formula & case & method & remark & ΔEB(In 1s, initial state) with respect to the pristine-film In average [eV] & In 1s binding energy shift in the initial-state approximation, relative to the same atom without the defect [eV] \\
\hline
a-InGaZnO4 (low density, 4.75 g/cc) & In atom (bonded to 5 O; 3.92 Å from the defect) at an O vacancy (charge 0; the missing O was bonded to 1 In, 2 Ga and 1 Zn; nearest metals Ga at 1.6 Å, In at 2.1 Å, Ga at 2.2 Å, Zn at 2.5 Å and Ga at 2.9 Å) & r²SCAN & not checked against measurements; a learned potential made the glass; with the core hole its sign may differ & 0.11 & -0.05 \\